DFT results

r2SCAN+rVV10 predicts that 4H-SiC(0001), with one H on each top Si atom, after adsorbing 6.1 O per nm² (0.98 nm² cell) (remark: a rebuilt layer, which a real surface needn't reach; from a provisional projection; on the hexagonally stacked one of this polytype's two terraces; this coverage is unstable against its neighbours, or a lower structure was missed) has a ⟨ICOHP⟩ of O–Si bonds for an added O atom bound to 2 Si with at least one of them over 0.6 Å higher than itself of -8.88 eV and a mean ICOBI per O–Si bond for added O coordinated to 2 Si and lying more than 0.6 Å below at least one of them of 0.74. r2SCAN+rVV10 gives Si0.5Ge0.5(100)-(2×1), with one H on each dimer atom, after adsorbing 13.1 O per nm² (1.23 nm² cell) (remark: a rebuilt layer, which a real surface needn't reach; from a provisional projection; one random arrangement of the alloy) a ⟨ICOHP⟩ of O–Si bonds for an added O atom bound to 2 Si with at least one of them over 0.6 Å higher than itself of -8.56 eV and a mean ICOBI per O–Si bond for added O coordinated to 2 Si and lying more than 0.6 Å below at least one of them of 0.75.